First-principles data

clean Co(0001) surface, surface Co atom (bonded to 9 Co, and to F of the adsorbate; level with the adsorbate-free surface's top heavy atom; one of 6 alike) beside reacted SF4 (split into F2S (on Co) and 2 × F (on Co)), adsorbed at an areal density of 1.19/nm² by PBEsol ΔSCF on r2SCAN+rVV10 geometries (remark: its lab check passed, but had no case like this; its calibration, in a metal, may not carry over; other products may be lower; about the mean of a spin-split line) → Co 2p3/2 core-level binding energy relative to EF (calibrated against one experimental peak) 778.19 eV
a-In–Ga–Zn–O with cation ratio In:Ga:Zn = 1:4:1, O atom (bonded to 2 Ga and 2 Zn; 2.64 Å from the defect) at an O vacancy holding one H (charge +1; as H on metal; the missing O was bonded to 1 In, 1 Ga and 2 Zn; nearest metals Zn at 1.9 Å, Zn at 1.9 Å, In at 2.2 Å, Ga at 2.5 Å and Ga at 3.6 Å) by r²SCAN (remark: not checked against measurements; a learned potential made the glass; without the cell's charged background, about 0.2 eV higher per unit of positive charge; with the core hole its sign may differ) → initial-state O 1s core-level binding energy shift relative to the O average in the defect-free film 0.51 eV, initial-state ΔBE(O 1s) vs. the same atom without the defect 0.09 eV
diffusion of the pair of substitutional As and a vacancy on Si sites along the Σ3 (112)[1-10] symmetric tilt grain boundary in diamond-cubic Si, charge state of the defect: 0 by GGA-PBEsol (remark: not checked against measurements) → energy of the segregated defect minus that of the same defect in bulk Si -0.66 eV
clean Mo(110) surface after addition of 4.8 Cl/nm², recoil ejection of Mo from the surface, kick along the outward normal to Mo, 10 Mo-Mo and 2 Mo-Cl bonds to the surface, 1.82 Å below the highest atom, 0.84 nm² cell at 0 K, one trajectory at 9.989 eV recoil by r2SCAN molecular dynamics → atomic-sphere magnetic moment of the Mo at t = 143.76 fs 4.46 μB, atomic-sphere magnetic moment of the Mo at t = 192.88 fs 4.52 μB, atomic-sphere magnetic moment of the Mo at t = 255.4 fs 4.55 μB